Simulation summary

When W4Pd (Fmmm) is calculated with r²SCAN, the ΔE$_f$ is 0.1 eV per atom.

We ran PET-OMat-S (machine-learned potential) on tetragonal As2 Ca1 Mg1 Na2 (P$\bar{4}$m2, tetragonal) and found that its ΔE$_f$ is -0.7 eV per atom.